Crystal	Symmetry	System	Functional	Remark	Result	experiment
InGaZnO4	P2/m	Sb on Ga's site, with its cations ordered, net spin 1 μB at charge +1 and 0 μB at charge 0	DD-r2SCAN	one charge is never the lowest (negative U)	ε(1+/0) − Ev 3.15 eV; Ec − ε(1+/0) 0.94 eV	-
free-standing 1T-HfSe2 monolayer with C at the Se site	-	-	rev-vdW-DF2	depends on the cell's size; a carrier spreads over the cell; such values missed their lab check	ε(0/2−) − Ev 0.34 eV; Ec − ε(0/2−) 0.23 eV; CTL (0/-2) w.r.t. vacuum -5.35 eV	-
Pd adsorbed on free-standing single-layer InSe	-	-	r2SCAN+rVV10+SOC	such values missed their lab check	ε(1+/0) − Ev -0.17 eV; Ec − ε(1+/0) 2.22 eV; CTL (+1/0) w.r.t. vacuum -6.41 eV; ε(0/1−) − Ev 2.40 eV; Ec − ε(0/1−) -0.35 eV; CTL (0/-1) w.r.t. vacuum -3.84 eV	-
single W vacancy in a freestanding 2H-WTe2 monolayer	-	-	HSE06	the defect holds the carrier little better than the perfect sheet does; such values missed their lab check	ε(1−/2−) − Ev 1.63 eV; Ec − ε(1−/2−) -0.11 eV; CTL (-1/-2) w.r.t. vacuum -3.36 eV	-
Co_N defect in a freestanding h-BN monolayer	-	-	HSE06	such values missed their lab check	ε(1+/0) − Ev 1.39 eV; CTL (+1/0) w.r.t. vacuum -5.18 eV; ε(0/1−) − Ev 4.86 eV; CTL (0/-1) w.r.t. vacuum -1.71 eV	-
rhombohedral AlF3	-	Zn interstitial (Zn_i)	r2SCAN with HSE06 band edges	a lower state may be missing; an unsure finite-size correction; the host's gap may be too narrow	ε(2+/1+) − Ev 6.38 eV; Ec − ε(2+/1+) 4.13 eV	-
4H-SiC	P63mc, #186	Cr incorporated on the C sublattice (CrC), on the 2a site with 4 Si neighbours at a mean 1.89 Å	HSE06	less sure for a partly filled d or f shell; the host's gap may be too narrow; this method missed its lab check	ε(2+/1+) − Ev 0.67 eV; Ec − ε(2+/1+) 2.47 eV; ε(1+/0) − Ev 2.18 eV; Ec − ε(1+/0) 0.96 eV; ε(0/1−) − Ev 2.89 eV; Ec − ε(0/1−) 0.25 eV	SiC (4H, P63mc): defect level below the conduction band 0.15 eV (for Cr, donor), defect level below the conduction band 0.74 eV (for Cr, donor, deeper level), defect level below the conduction band 0.74 eV (for Cr, acceptor), defect level below the conduction band 0.15 eV (for Cr, acceptor, hexagonal site, DLTS and radiotracer)
cubic SrTiO3	Pm-3m	interstitial Cu	DD-RSH-CAM	a lower state may be missing; less sure for a partly filled d or f shell; this method missed its lab check	ε(3+/2+) − Ev 0.71 eV; Ec − ε(3+/2+) 3.56 eV; ε(2+/1+) − Ev 3.55 eV; Ec − ε(2+/1+) 0.71 eV	-
zinc-blende BP	F-43m	interstitial Ta	G0W0@r2SCAN + r2SCAN relaxation energies	a lower state may be missing; spin-orbit coupling matters here, and is left out; less sure for a partly filled d or f shell; not converged with the cell's size; not checked against measurements	ε(1+/0) − Ev 1.20 eV; ε(0/1−) − Ev 1.73 eV	-
an extra Ca atom in hydrogenated amorphous silicon carbide (SiC:H) with 42% H	-	mean over cells' lowest sites	r2SCAN+rVV10 on r2SCAN geometries	not checked against measurements; the glass is a bond-switching model; a charge between them is left out, as it didn't stay on the guest	ε(2+/0) − Ev 0.99 eV	-
In atom inserted into amorphous SiOCN containing 11% H	-	mean over cells' lowest sites	r2SCAN+rVV10 on r2SCAN geometries	not checked against measurements; the glass is a bond-switching model	ε(1+/0) − Ev 3.05 eV	-
extra Na atom in organosilicate low-k glass (SiCOH) with one methyl group bonded to each Si	-	mean over cells' lowest sites	HSE06 on r2SCAN geometries	not checked against measurements; the glass is a bond-switching model	ε(1+/0) − Ev 5.80 eV	-
beta-Si3N4	-	Re incorporated on the Si sublattice (ReSi)	r2SCAN with HSE06 band edges	spin-orbit coupling matters here, and is left out; less sure for a partly filled d or f shell; an unsure finite-size correction; the host's gap may be too narrow	ε(1−/3−) − Ev 4.53 eV; Ec − ε(1−/3−) 1.24 eV; ε(3−/4−) − Ev 4.80 eV; Ec − ε(3−/4−) 0.97 eV	-
Au on Pt's site in free-standing monolayer 1T-PtSe2	-	-	rev-vdW-DF2	such values missed their lab check	ε(1+/0) − Ev 0.31 eV; Ec − ε(1+/0) 0.99 eV; CTL (+1/0) w.r.t. vacuum -5.55 eV; ε(0/1−) − Ev 1.11 eV; Ec − ε(0/1−) 0.19 eV; CTL (0/-1) w.r.t. vacuum -4.75 eV	-
Si-I	-	Ge-vacancy complex (GeSi–VSi), net spin 1 μB at charge +1 and 0 μB at charge 0	DD-r2SCAN	the spin is unsure	ε(1+/0) − Ev 0.25 eV; Ec − ε(1+/0) 0.90 eV	-
Mo atom inserted into amorphous SiBCN containing 8% H	-	mean over cells' lowest sites	PBEsol on r2SCAN geometries	not checked against measurements; the glass is a bond-switching model; the guest binds to a flaw of the glass in some cells; this method may prefer other sites	ε(1+/0) − Ev 0.28 eV	-
cubic GaP	-	Co incorporated on the Ga sublattice (CoGa), in its lowest form at each charge	r²SCAN	not checked against measurements	ε(0/1−) − Ev 0.17 eV; d(ET − EV)/dp, 0/-1 level 9 meV/GPa; rate of change with pressure of EC − ET for the (0/-1) level -28 meV/GPa	GaP (F-43m): defect level above the valence band 0.41 eV (for Co, acceptor, Ga site)
Ag substituting for Mo in free-standing monolayer 2H-MoS2	-	-	r2SCAN+rVV10	such values missed their lab check	ε(1+/0) − Ev 0.28 eV; Ec − ε(1+/0) 1.48 eV; CTL (+1/0) w.r.t. vacuum -5.88 eV; ε(0/1−) − Ev 1.25 eV; Ec − ε(0/1−) 0.51 eV; CTL (0/-1) w.r.t. vacuum -4.91 eV	-
zircon (ZrSiO4)	-	Gd incorporated on the Zr sublattice (GdZr)	HSE06	a lower state may be missing; the host's gap may be too narrow; not checked against measurements; 4f levels left out	ε(1+/1−) − Ev 0.38 eV; Ec − ε(1+/1−) 6.07 eV	-
2H-MoTe2	P63/mmc	Cl on Te's site	DD-RSH-CAM	this method missed its lab check	ε(1+/0) − Ev 0.77 eV; Ec − ε(1+/0) 0.37 eV	-
a-Ga2O3 with interstitial O	-	at a site where it rests at charge 0 as a peroxide ion, with O bonded to Ga at 1.89 Å, Ga at 2.02 Å, and O bonded to Ga at 1.88 Å, Ga at 2.05 Å	r²SCAN	a learned potential made the glass; not checked against measurements, and a related check on crystals missed; one site in one model	ε(0/2−) − Ev 0.81 eV	-
alpha-Ge	-	substitutional S dopant (SGe)	r2SCAN with HSE06 band edges	an unsure finite-size correction; spin-orbit coupling matters here, and is left out; this method missed its lab check	ε(1+/0) − Ev 0.45 eV; Ec − ε(1+/0) 0.31 eV	Ge (Fd-3m): defect level below the conduction band 0.3 eV (for S, donor (+/0), substitutional)
N on S's site in free-standing monolayer 1T-ZrS2	-	-	dielectric-dependent range-separated hybrid r2SCAN	such values missed their lab check	ε(1+/1−) − Ev 0.66 eV; Ec − ε(1+/1−) 2.19 eV; CTL (+1/-1) w.r.t. vacuum -6.84 eV	-
2H-WS2	-	Rh incorporated on the W sublattice (RhW)	G0W0@r2SCAN + r2SCAN+rVV10 relaxation energies	less sure for a partly filled d or f shell; a charge may not be stable; a lower state may be missing; not converged with the cell's size; not checked against measurements	ε(1−/2−) − Ev 1.57 eV	-